According to DD-r2SCAN, the C(Si)-Kᵢ complex in alpha-quartz silicon dioxide (in its lowest form at each charge) (remark: not checked against measurements) has a (0/+) donor level above the valence band of 7.01 eV.
At the DFT (r2SCAN) level, Na on Cd's site at the Te core of the 30° Shockley partial in cadmium telluride [No. 216] (Burgers vector 1/6⟨112⟩, line along ⟨110⟩, glide plane (111), lowest core structure found, one defect per 18.5 Å of line) (remark: this method missed its lab check in Si; the core shifts or is rebuilt, so it depends on the defects' spacing; includes the potential of a charged line, which depends on the cell) shows a binding energy to the dislocation, positive if they attract, Fermi level 57% of the way up the gap, charge +1 at the core and -1 in the bulk of 0.35 eV and a defect–dislocation interaction energy at defect charge q = -1, with attraction counted as positive of 0.03 eV.
At the DFT (r2SCAN) level, the 12 O atoms (those within 4 Å of the defect) at an O vacancy holding one H (charge +1; as H on metal; the missing O was bonded to 1 In and 3 Zn; nearest metals Zn at 1.9 Å, Zn at 2.3 Å, Zn at 2.5 Å, In at 2.8 Å and Zn at 3.8 Å) in amorphous In-Ga-Zn oxide (In:Ga:Zn = 2:1:2) (remark: not checked against measurements; a learned potential made the glass; without the cell's charged background, about 0.2 eV higher per unit of positive charge) shows an average O 1s XPS binding-energy shift (initial-state approximation, referenced to the same atoms without the defect) of -0.05 eV.
At the r2SCAN on HSE06 geometries level, the La(Zr)-Hᵢ complex in monoclinic zirconium oxide (charge -1, spin 1/2, about C1 symmetry, nucleus: Zr with 7 O at 2.14 to 2.23 Å and 1 H at 2.37 Å, with the most spin) (remark: hardly checked against measurements for such a metal; this charge is never the stable one; the orbital term is left out, and may be large; the isotropic part lacks core polarization; in a test radical the isotropic part was over 25% off the all-electron value) shows a b(⁹¹Zr) (axial hf coupling, A∥ = a + 2b) of -10.1 MHz.